{"compound": "2H-tantalum(IV) telluride", "space_group": "P63/mmc, No. 194", "method": "r2SCAN+rVV10", "shear modulus of elasticity [GPa]": 23, "Young's modulus of elasticity [GPa]": 56}